BaSnZrNbO6 [P4mm] | r2SCAN | density of states within about 0.2 eV of the Fermi level 0.297 states/eV per atom
La3InN [Pm-3m], at the lattice parameters of Lu3InN | PBE | density of states within about 0.2 eV of the Fermi level 0.464 states/eV per atom
Pb2CuTeO6 [Fm-3m] | PBE (remark: doubtful: a missing or small moment may come from starting with too little spin, or none) | density of states within about 0.2 eV of the Fermi level 0.337 states/eV per atom
WReS4 [P-6m2] | MS2 | density of states within about 0.2 eV of the Fermi level 0.602 states/eV per atom
ordered W0.5Mo0.5Co3 [P4/mmm] | PBE | density of states within about 0.2 eV of the Fermi level 0.723 states/eV per atom | spin polarisation near the Fermi level -12.58 % | largest spin moment on one atom 0.340 μB
rock-salt TaC [Fm-3m] | r2SCAN | density of states within about 0.2 eV of the Fermi level 0.300 states/eV per atom | mean Fermi velocity 10.03 10⁵ m/s
NbMoN2 [P-3m1] | PBEsol | density of states within about 0.2 eV of the Fermi level 0.383 states/eV per atom
NbRu [P4/mmm], under 15 GPa | PBE (remark: doubtful: the average over energy may be far from the value at the Fermi level itself, and can even change the other way) | density of states within about 0.2 eV of the Fermi level 1.097 states/eV per atom
PtPdNi2 [Cm], spins ferromagnetic | LDA | density of states within about 0.2 eV of the Fermi level 1.637 states/eV per atom | mean Fermi velocity 2.273 10⁵ m/s | spin polarisation near the Fermi level -56.22 % | largest spin moment on one atom 0.752 μB
Li2Pd [P6/mmm] | PBEsol | density of states within about 0.2 eV of the Fermi level 0.239 states/eV per atom | mean Fermi velocity 8.368 10⁵ m/s
TiMo3C4 [P3m1] | PBE | density of states within about 0.2 eV of the Fermi level 0.482 states/eV per atom
Fe5Ni3 [C222], -1% biaxial strain in the (001) plane | LDA | density of states within about 0.2 eV of the Fermi level 0.843 states/eV per atom | spin polarisation near the Fermi level -56.11 % | largest spin moment on one atom 2.648 μB
SiGe [P63/mmc] | GFN1-xTB (tight binding) | density of states within about 0.2 eV of the Fermi level 0.488 states/eV per atom | mean Fermi velocity 6.332 10⁵ m/s | energy relative to the Pm structure 368.2 meV/atom
Cu3SiTe [Pmmm] | SCAN | density of states within about 0.2 eV of the Fermi level 0.454 states/eV per atom
In2GaSeS3 [P3m1], uniaxially strained by +3% along [11-20] | LDA | density of states within about 0.2 eV of the Fermi level 0.415 states/eV per atom
ordered Ga0.5Al0.5Sb [C2/m] | PBE | density of states within about 0.2 eV of the Fermi level 0.346 states/eV per atom | mean Fermi velocity 9.662 10⁵ m/s | shear modulus (Hill average) 28.32 GPa | Young's modulus (Hill average) 71.73 GPa | Poisson's ratio (Hill average) 0.266 | longitudinal speed of sound in a polycrystal 3.877 km/s
HfZrNbN3 [I4mm], (001) in-plane biaxial strain of +1% | PBEsol | density of states within about 0.2 eV of the Fermi level 0.387 states/eV per atom | energy relative to the unstrained cell 4.628 meV/atom | mean in-plane stress, positive in tension 6.909 GPa
alpha-Sn [Fd-3m] | PBEsol | density of states within about 0.2 eV of the Fermi level 0.074 states/eV per atom
Pt2PdNiSi4 [Pm], under 12 GPa | PBE | density of states within about 0.2 eV of the Fermi level 0.261 states/eV per atom
RuRh [C2], +0.5% biaxial strain in the (010) plane | LDA | density of states within about 0.2 eV of the Fermi level 0.980 states/eV per atom
Nb2C [P-3m1], +1.6% biaxial strain in the (0001) plane | PBEsol | density of states within about 0.2 eV of the Fermi level 0.516 states/eV per atom | energy relative to the unstrained cell 10.31 meV/atom | mean in-plane stress, positive in tension 7.392 GPa
FeTaS4 [P-6m2] | PBE+D3(BJ) | density of states within about 0.2 eV of the Fermi level 0.637 states/eV per atom | spin polarisation near the Fermi level -16.01 % | largest spin moment on one atom 1.502 μB
ZrMoGeSi3 [Amm2], at the lattice parameters of WMoGeSi3 | LDA | density of states within about 0.2 eV of the Fermi level 0.375 states/eV per atom
ordered W0.5Mo0.5 [Cmmm], (100) in-plane biaxial strain of +2.4% | PBEsol | density of states within about 0.2 eV of the Fermi level 0.559 states/eV per atom | mean Fermi velocity 7.379 10⁵ m/s | energy relative to the unstrained cell 29.15 meV/atom | mean in-plane stress, positive in tension 12.39 GPa